{"compound": "Cs1 F8 In1 Sn2", "space_group": "P-1, No. 2", "method": "r2SCAN", "In NQCC (absolute value) [MHz]": 115, "position of the highest-frequency peak in the indium NQR spectrum [MHz]": 18.6, "Vzz at the Sn nucleus [×10²¹ V/m²]": -23.9, "ηQ(Sn)": 0.21}
{"compound": "B2 Co5 In1 Mg2", "space_group": "P4/mbm, No. 127", "method": "r2SCAN", "In NQCC (absolute value) [MHz]": 74.0, "position of the highest-frequency peak in the indium NQR spectrum [MHz]": 12.3, "Vzz at the B nucleus [×10²¹ V/m²]": 0.51, "ηQ(B)": 0.67, "B NQCC (absolute value) [MHz]": 0.499, "position of the highest-frequency peak in the boron NQR spectrum [MHz]": 0.267}
{"compound": "Cu2 F8 Ta1", "space_group": "P-3m1, No. 164", "method": "r²SCAN+U", "Ta NQCC (absolute value) [MHz]": 1786, "position of the highest-frequency peak in the tantalum NQR spectrum [MHz]": 383}
{"compound": "Mn1 Pd2 Sn4", "space_group": "R-3m, No. 166", "method": "r2SCAN", "Pd NQCC (absolute value) [MHz]": 20.5, "position of the highest-frequency peak in the palladium NQR spectrum [MHz]": 6.14}
{"compound": "Al6 Ca2 Sr1", "space_group": "P6/mmm, No. 191", "method": "r2SCAN", "Ca NQCC (absolute value) [MHz]": 0.302, "position of the highest-frequency peak in the calcium NQR spectrum [MHz]": 0.065, "Vzz at the Al nucleus [×10²¹ V/m²]": 2.88, "ηQ(Al)": 0.27, "Al NQCC (absolute value) [MHz]": 10.2, "position of the highest-frequency peak in the aluminum NQR spectrum [MHz]": 3.02}
{"compound": "Au2 Ba1 Ge1 S2 Se2", "space_group": "C2, No. 5", "method": "r²SCAN+rVV10", "S NQCC (absolute value) [MHz]": 21.0, "position of the highest-frequency peak in the sulfur NQR spectrum [MHz]": 11.8}
{"compound": "Au4 Pd1 Ta1", "space_group": "C2/m, No. 12", "method": "r2SCAN", "Pd NQCC (absolute value) [MHz]": 90.4, "position of the highest-frequency peak in the palladium NQR spectrum [MHz]": 25.0}
{"compound": "Br1 Cd2 F1 O1", "space_group": "C2/m, No. 12", "method": "r2SCAN", "Br NQCC (absolute value) [MHz]": 40.8, "position of the highest-frequency peak in the bromine NQR spectrum [MHz]": 22.2, "Vzz at the F nucleus [×10²¹ V/m²]": -4.53, "ηQ(F)": 0.51}
{"compound": "Na1 P2 Ru2", "space_group": "I4/mmm, No. 139", "method": "r2SCAN", "Ru NQCC (absolute value) [MHz]": 48.1, "position of the highest-frequency peak in the ruthenium NQR spectrum [MHz]": 14.4, "Vzz at the P nucleus [×10²¹ V/m²]": 3.95, "ηQ(P)": 0.00}
{"compound": "RbLaCdCl6", "space_group": "P-31c", "method": "r²SCAN+rVV10", "Cl NQCC (absolute value) [MHz]": 10.1, "position of the highest-frequency peak in the chlorine NQR spectrum [MHz]": 5.51}
{"compound": "Cl1 F10 Sb1", "space_group": "Pbcm, No. 57", "method": "r²SCAN+rVV10", "Cl NQCC (absolute value) [MHz]": 40.1, "position of the highest-frequency peak in the chlorine NQR spectrum [MHz]": 20.6}
{"compound": "H1 La2 Li1 O3", "space_group": "Immm, No. 71", "method": "r2SCAN", "La NQCC (absolute value) [MHz]": 52.6, "position of the highest-frequency peak in the lanthanum NQR spectrum [MHz]": 10.3, "Vzz at the H nucleus [×10²¹ V/m²]": 0.20, "ηQ(H)": 0.16, "H NQCC (absolute value) [MHz]": 0.014, "position of the highest-frequency peak in the hydrogen NQR spectrum [MHz]": 0.011}
{"compound": "As2 Ba2 Fe2 N1", "space_group": "C2/m, No. 12", "method": "r2SCAN", "N NQCC (absolute value) [MHz]": 0.721, "position of the highest-frequency peak in the nitrogen NQR spectrum [MHz]": 0.553}
{"compound": "Nb1 Sc1 Zr3", "space_group": "P-1, No. 2", "method": "r2SCAN", "Nb NQCC (absolute value) [MHz]": 41.6, "position of the highest-frequency peak in the niobium NQR spectrum [MHz]": 6.93}
{"compound": "Ba1 Ni2 P3", "space_group": "Cmcm, No. 63", "method": "r2SCAN", "Ni NQCC (absolute value) [MHz]": 22.6, "position of the highest-frequency peak in the nickel NQR spectrum [MHz]": 11.8}
{"compound": "SrCeCuSe2S", "space_group": "Cmcm", "method": "r²SCAN+rVV10", "S NQCC (absolute value) [MHz]": 10.2, "position of the highest-frequency peak in the sulfur NQR spectrum [MHz]": 5.57}
{"compound": "Ba1 Bi1 Pd1", "space_group": "P-6m2, No. 187", "method": "r²SCAN+rVV10", "Pd NQCC (absolute value) [MHz]": 95.1, "position of the highest-frequency peak in the palladium NQR spectrum [MHz]": 28.5, "Vzz at the Bi nucleus [×10²¹ V/m²]": -27.4, "ηQ(Bi)": 0.00, "Bi NQCC (absolute value) [MHz]": 280, "position of the highest-frequency peak in the bismuth NQR spectrum [MHz]": 46.6}
{"compound": "ZrMn2GeC", "space_group": "Cmcm", "method": "r2SCAN", "Mn NQCC (absolute value) [MHz]": 44.1, "position of the highest-frequency peak in the manganese NQR spectrum [MHz]": 12.1, "Vzz at the Ge nucleus [×10²¹ V/m²]": -7.92, "ηQ(Ge)": 0.84, "Ge NQCC (absolute value) [MHz]": 37.5, "position of the highest-frequency peak in the germanium NQR spectrum [MHz]": 5.88}
{"compound": "B6 C3 Ce2 Sc1", "space_group": "P6/mmm, No. 191", "method": "r2SCAN", "B NQCC (absolute value) [MHz]": 1.15, "position of the highest-frequency peak in the boron NQR spectrum [MHz]": 0.630, "Vzz at the C nucleus [×10²¹ V/m²]": -2.71, "ηQ(C)": 0.67}
{"compound": "Ca1 Cu1 Ga1", "space_group": "C2/m, No. 12", "method": "r2SCAN", "Cu NQCC (absolute value) [MHz]": 13.8, "position of the highest-frequency peak in the copper NQR spectrum [MHz]": 7.58, "Vzz at the Ga nucleus [×10²¹ V/m²]": 4.12, "ηQ(Ga)": 0.16, "Ga NQCC (absolute value) [MHz]": 17.0, "position of the highest-frequency peak in the gallium NQR spectrum [MHz]": 8.56}
{"compound": "Ga3 Ir4 La2 Ti1", "space_group": "P-4m2, No. 115", "method": "r2SCAN", "Ti NQCC (absolute value) [MHz]": 4.45, "position of the highest-frequency peak in the titanium NQR spectrum [MHz]": 0.953}
{"compound": "Mg2 Pt1 Zr1", "space_group": "Cmcm, No. 63", "method": "r2SCAN", "Zr NQCC (absolute value) [MHz]": 50.0, "position of the highest-frequency peak in the zirconium NQR spectrum [MHz]": 14.6}
{"compound": "Ga2 N1 Ta3", "space_group": "P4132, No. 213", "method": "r2SCAN", "Ga NQCC (absolute value) [MHz]": 18.3, "position of the highest-frequency peak in the gallium NQR spectrum [MHz]": 9.15, "Vzz at the N nucleus [×10²¹ V/m²]": -0.62, "ηQ(N)": 0.00, "N NQCC (absolute value) [MHz]": 0.306, "position of the highest-frequency peak in the nitrogen NQR spectrum [MHz]": 0.229}
{"compound": "Nb2Co", "space_group": "I4/mcm", "method": "r2SCAN", "Co NQCC (absolute value) [MHz]": 7.07, "position of the highest-frequency peak in the cobalt NQR spectrum [MHz]": 1.52}